Simulation summary

## DyPd₂Si₂ (space group I4/mmm, no. 139)
r²SCAN results
ε$_{2}$^inter(3 eV): 7.5
ε$_{2}$^inter(5 eV): 6.9

## Sc$_{2}$SbTe (space group #166)
r2SCAN+rVV10 results
ε$_{2}$^inter(3 eV): 9.6
ε$_{2}$^inter(5 eV): 7.5

## La2Pt3Al4Ge (space group P-4m2)
r²SCAN results
ε$_{2}$^inter(0.5 eV): 77
ε$_{2}$^inter(0.75 eV): 53
ε$_{2}$^inter(1 eV): 37
ε$_{2}$^inter(1.25 eV): 26
ε$_{2}$^inter(1.5 eV): 19
ε$_{2}$^inter(2 eV): 17

## Lu3Ni8Al (space group P63/mmc)
r²SCAN results
ε$_{2}$^inter(0.5 eV): 95
ε$_{2}$^inter(0.75 eV): 72
ε$_{2}$^inter(1 eV): 48
ε$_{2}$^inter(1.25 eV): 34
ε$_{2}$^inter(1.5 eV): 29
ε$_{2}$^inter(2 eV): 21